Computed values

HSE06 ΔSCF on r2SCAN geometries run on beta-silicon nitride, Mg_Si defect, charge -2, atom: Si with 4 N at 1.65 to 1.75 Å, 2.9 Å from the defect (remark: such values missed their lab check; the frozen core may make Si's shifts 10 to 20% too large) finished: Si 2p core-electron binding energy shift (ΔCEBE) relative to the pristine lattice = -1.47 eV
r2SCAN+rVV10 run on ZrO2(-111) (monoclinic phase, bare surface), etch step *ZrCl + *O + HCl(g) → *ZrCl-Cl + *O-H (HCl splitting its H-Cl bond; once the site has reacted with 1 HCl), surface unit cell of 1.33 nm² finished: length of the newly formed Zr-Cl bond in the product = 2.85 angstrom
RPBE on r2SCAN+rVV10 geometries run on W adatom on a free-standing 1T-PtS2 monolayer with a nearest-neighbour S divacancy across the layer, one vacancy in the top and one in the bottom face (remark: not checked against measurements; the empty opening is metastable; a trap on the path costs more to leave) finished: activation energy for penetration of the sheet from the site where it lands = 0.14 eV
r2SCAN with HSE06 band edges run on cubic strontium titanate (#221), Ga_Sr defect (remark: the host's gap is unsure; this method missed its lab check) finished: (+/-) CTL above the VBM = 2.87 eV, (+/-) CTL below the CBM = 0.46 eV
rev-vdW-DF2 run on bare ruthenium (0001) substrate, band of the Hf-Cl stretch of Cl bonded to Hf (one mode per cell) at the reacting site after the step HfCl4 → HfCl3* + Cl*, 1.0 nm² supercell (remark: such values missed their lab check in r2SCAN+rVV10; the product may have lower forms) finished: ν̃_harm = 361 cm^-1
r2SCAN with half a core hole run on amorphous InGaZnO4 quenched at 270 K/ps, O atom (neighbours Ga at 1.87 Å (which has 4 O), Ga at 2.04 Å (5 O), Zn at 2.24 Å (5 O), In at 2.25 Å (6 O), Zn at 2.48 Å (3 O); 3.72 Å from the defect) at an O vacancy (charge 0; the missing O was bonded to 1 In and 2 Zn; nearest metals Zn at 1.4 Å, In at 1.7 Å, Zn at 1.8 Å, In at 3.2 Å and Zn at 3.5 Å) (remark: such values missed their lab check; a learned potential made the glass; the structure isn't a minimum in HSE06) finished: O K-edge onset energy relative to that of the same atom in the defect-free cell = -0.21 eV, change in oxygen K-edge X-ray absorption centroid energy from that of the same atom without the defect = -0.04 eV
HSE06-D3(BJ)//r2SCAN+rVV10 run on α-quartz SiO2(0001) with 9.7 geminal silanols per nm², etch step (*O)2SiF2 + HCOOH(g) → (*O)SiF2(OCHO) + *OH (HCOOH breaking the Si-O back bond), 1.44 nm² cell (remark: not checked against measurements) finished: ΔE_ads before reaction (negative if bound) = -0.74 eV, E(product) − E(separated reactants) = 0.75 eV, reaction energy relative to the separated reactants, at the most favorable site found = 0.18 eV
PBEsol on HSE06 geometries run on silicon (Si), (Al_Si + Au_Si) complex, charge +1, spin 1/2, about Cs symmetry, nucleus: Si with 3 Si at 2.34 to 2.36 Å and 1 Al at 2.42 Å, 6.13 Å from the atom with the most spin finished: N↑ − N↓ in the atom's Voronoi cell = 0.037 electrons
PBE0-D3(BJ)/SMD//B3LYP-D4 run on the aqueous cleavage of the Ti-O bond of TiF3-OTi(OH)3 (a cluster model of TiO2) by acid hydrolysis with H3O⁺, 3 further explicit waters, etchant at 1 mol/L, hydrolysis (remark: this method missed its lab check; probably too high, as the hydronium must stay beside the bond; includes the metal's uptake of water; the metal may hold too few waters; forms with a further bridge, which can be much lower, were left out) finished: relative Gibbs energy of the pre-reactive complex (25 °C, separated reactants as zero) = -7.2 kJ mol⁻¹, Gibbs free energy of activation for Ti–O bond cleavage at 25 °C relative to the separated reactants = 44.0 kJ mol⁻¹, relative Gibbs energy of the post-reaction complex (25 °C, separated reactants as zero) = 33.9 kJ mol⁻¹
DFT (PBEsol) run on silicon carbide (SiC) (#216), sheared along [1-10] on (111), cell otherwise free to relax finished: Cauchy shear stress at 1.4% shear strain = 2.10 GPa, Cauchy shear stress at 3.5% shear strain = 5.22 GPa, Cauchy shear stress at 7% shear strain = 10.2 GPa, Cauchy shear stress at 10.5% shear strain = 14.8 GPa, Cauchy shear stress at 14% shear strain = 18.8 GPa, Cauchy shear stress at 17.5% shear strain = 22.2 GPa
LAK on r2SCAN geometries run on amorphous In-Ga-O with In:Ga = 1:5, Ga atom (bonded to 4 O; 2.43 Å from the defect) at an O vacancy holding two H (charge +2; as one H on metal and a hydroxyl; the missing O was bonded to 1 In and 3 Ga; nearest metals Ga at 1.9 Å, Ga at 2.2 Å, Ga at 2.3 Å, In at 2.5 Å and Ga at 3.6 Å) (remark: such values missed their lab check; a learned potential made the glass) finished: ⁷¹Ga quadrupole coupling C_Q (eQV_zz/h) = -20.4 MHz
PBE0-D3(BJ)/SMD//B3LYP-D4 run on aqueous Si–N bond cleavage in Si(NH2)2F-NHSiH3 (Si3N4 cluster model) by H2O with the assistance of HF, 3 additional explicit water molecules, 1 M etchant, associative mechanism (remark: this method missed its lab check) finished: G(Int6, adduct) − G(separated reactants) at 25 °C = -52.2 kJ mol⁻¹, Gibbs energy of the seventh transition state relative to the separated reactants (Si-N breaks, 25 °C) = -36.2 kJ/mol, relative Gibbs energy of the post-reaction complex (25 °C, separated reactants as zero) = -74.7 kJ mol⁻¹
PBEsol on HSE06 geometries run on diamond (carbon), F_C defect, charge -2, spin 1/2, about Cs symmetry, nucleus: C with 4 C at 1.53 to 1.55 Å, 3.7 Å from the atom with the most spin finished: carbon-13 contact hyperfine coupling = 14.8 MHz, dipolar ¹³C hyperfine coupling constant T (A∥ = a_iso + 2T) = 0.78 MHz, N↑ − N↓ in the atom's Voronoi cell = 0.007 electrons
PBE0-D3(BJ)//ωB97X-D3(BJ) run on gas-phase dissociative electron attachment e⁻ + IrCp(thf) → IrCp⁻ + THF, thf: tetrahydrofuran (remark: not checked against measurements; a ground state's spin is unsure) finished: thermochemical reaction threshold ΔE(0 K) = 0.07 eV
TASK on r2SCAN geometries run on GaAs (F-43m) with Si on 6.25% of the As sites (1.4×10²¹ cm⁻³), periodic array of neutral dopants, at the undoped r2SCAN lattice, no spin-orbit coupling (remark: the same calculation in HSE06 missed its lab check) finished: calculated dopant-induced band-gap change ΔE_g between host-derived band edges = 0.019 eV
r2SCAN+rVV10 run on H-covered 4H-SiC(000-1), neutral O atom on C's site, 0.98 nm² cell (remark: includes a rearrangement of the surface; its k-points omit Γ, so the gap may be too wide) finished: highest occupied level of the slab (with O in the fifth atomic layer, relative to vacuum) = -1.89 eV, lowest unoccupied level of the slab (with O in the fifth atomic layer, relative to vacuum) = -0.95 eV